| Formula | Case | Method | Remark | Result |
|---|---|---|---|---|
| Si(111), with one H on each top Si atom | reaction Si-H* + InMe3 → Si-InMe2* + CH4 (ligand exchange on a hydrogen-ended surface), 1.15 nm² cell | r²SCAN+rVV10 | its k-points omit Γ, so the gap may be too wide | highest occupied level of the slab relative to the vacuum level before the reaction -5.05 eV; vacuum-referenced LUMO level of the slab prior to the reaction -3.62 eV; E_HOMO − E_vac of the slab after the reaction step with any gaseous product removed -4.82 eV |
| methylated amorphous SiO₂ with 2.8 × 10¹⁴ Si-CH₃/cm² and 1.4 × 10¹⁴ OH/cm² (SiOCH model) | full inhibitor layer of (dimethylamino)trimethylsilane (bound by SiMe3(NMe2) + H* → SiC3H9* + C2H7N), 0.7 molecules per nm² in a 1.45 nm² surface cell | r²SCAN+rVV10 | another form might fill its gaps; one patch of a glass that a learned potential made; the slab may have a lower form | highest occupied level of the slab relative to vacuum -7.05 eV; energy of the slab's lowest empty electronic level with the vacuum level at zero -1.24 eV |
| Si₀.₅Ge₀.₅(100)-(2×1) with one H per dimer atom, after taking up 3.3 HF per nm² | 1.23 nm² slab cell | HSE06//r²SCAN+rVV10 | a rebuilt layer, which a real surface needn't reach; one random arrangement of the alloy; r2SCAN+rVV10 missed its lab check on level shifts | valence band maximum of the slab relative to vacuum -5.70 eV; lowest empty electronic level of the slab, measured from vacuum -3.69 eV |
| hydroxyl-terminated monoclinic-phase HfO₂(1̄11) carrying 2.3 singly coordinated and 2.3 bridging OH groups per nm², after 4.6 OH groups per nm² were each replaced by one F | 1.31 nm² slab cell | r²SCAN+rVV10 | - | valence band maximum of the slab relative to vacuum -7.36 eV; lowest empty electronic level of the slab, measured from vacuum -2.48 eV |
| anatase TiO₂(001) with 4.7 terminal OH nm⁻², after F substitution of 1.6 OH nm⁻² | 1.28 nm² slab cell | r²SCAN+rVV10 | a rebuilt layer, which a real surface needn't reach | valence band maximum of the slab relative to vacuum -8.34 eV; lowest empty electronic level of the slab, measured from vacuum -5.52 eV |
| germanium (100) surface, initially bare with p(2×2) buckled dimers, with 6.3 × 10¹⁴ F atoms/cm² adsorbed | 1.28 nm² slab cell | r²SCAN+rVV10 | this method missed its lab check on level shifts | valence band maximum of the slab relative to vacuum -7.23 eV; lowest empty electronic level of the slab, measured from vacuum -5.91 eV |
| beta-Si₃N₄ (0001) with 6.0 OH and 6.0 NH groups per nm² | full inhibitor layer of (dimethylamino)trimethylsilane (bound by SiMe3(NMe2) + H* → SiC3H9* + C2H7N), 2.0 molecules per nm² in a 1.50 nm² surface cell | r²SCAN+rVV10 | one edge is a state of the slab's back; the slab has a lower form | highest occupied level of the slab relative to vacuum -5.50 eV; energy of the slab's lowest empty electronic level with the vacuum level at zero -0.82 eV |